compound, space group, theory, heat of formation [eV atom⁻¹], observed
GaMg2, "P63/mmc, hexagonal", r2SCAN, -0.04, "GaMg2 (P-62c): formation enthalpy = -27.2 kJ/mol (derived from measured fusion and liquid mixing enthalpies, fusion and mixing calorimetry)"
HfPd2Au6, C2/m, MACE-MPA-0 (machine-learned potential), -0.33, -